Calculations on Y-doped wurtzite GaN with Y on 16.7% of cation sites ((0001) layer under equibiaxial strain of -2%, one Ga40Y8N48 special quasi-random cell, domain-wall-free polarity inversion through the h-BN-like layered structure) with DFT (r2SCAN) (remark: not checked against measurements) yield a polarization reversal barrier of 505.9 meV per formula unit and a reaction energy of polarization switching, E_final − E_initial, without dopant rearrangement of 4.3 meV per formula unit.
Calculations on the etch step *Al + *OH + HCl(g) + H2O(g) → *Al-Cl + H2O(g) + H2O(g) (HCl turning OH into H2O, with H2O as the proton's relay) on amorphous Al2O3 surface bearing 7.2 OH per square nanometre (periodic surface cell, 1.11 nm² in area) with rev-vdW-DF2//r2SCAN+rVV10 (remark: not checked against measurements; a barrierless path may exist; a higher saddle may lie on the way; one patch of a glass that a learned potential made; other bonds change too; the saddle covers only a later part of the step; the saddle covers only part of the step; the saddle may be that of another motion; the surface is metastable, as it has a lower form) yield an ETS − E_products(ads) of 0.19 eV.